ordered Rb0.5K0.5CdCl2Br (No. 139) by r²SCAN (remark: doubtful: the cell and its end members may not have kept one structure) → alloy formation enthalpy from the P4/mmm parent compounds KCdCl2Br and RbCdCl2Br 0.139 meV atom⁻¹